crystal & symmetry & functional & result \\
\hline
La6Ga2C & P21/c & DFT-r2SCAN & n(La 5d) per atom summed over filled states 2.1; DOS-weighted average of E − E$_{F}$ over occupied La 5d states -1.39 eV; n(La 4f) per atom summed over filled states 0.1; DOS-weighted average of E − E$_{F}$ over occupied La 4f states -1.11 eV; n(Ga 4s) per atom summed over filled states 1.2; DOS-weighted average of E − E$_{F}$ over occupied Ga 4s states -5.71 eV \\
CuAu$_{5}$ & C2/m & DFT-r2SCAN & ε″ (interband, 0.5 eV) 39; ε″ (interband, 0.75 eV) 9.4; ε″ (interband, 1 eV) 3.9; ε″ (interband, 1.25 eV) 2.0; ε″ (interband, 1.5 eV) 1.2; ε″ (interband, 2 eV) 4.2 \\
RbCdIrCl$_{6}$ & P312 & r2SCAN+rVV10 shifted to the HSE06 gap & static refractive index n(0) 1.79; ε$_{inf}$ 3.20; n(589 nm) 1.83; long-wavelength birefringence 0.039; birefringence (λ = 589 nm) 0.046; V-number 30 \\
C$_{18}$H$_{20}$B$_{2}$F$_{6}$MnN$_{12}$Sb & P-1 & r2SCAN+rVV10 & n(H 1s) per atom summed over filled states 0.7; barycentre of the filled part of the H 1s band referenced to the valence band edge E$_{v}$ -7.23 eV; n(F 2p) per atom summed over filled states 5.6; barycentre of the filled part of the F 2p band referenced to the valence band edge E$_{v}$ -5.39 eV \\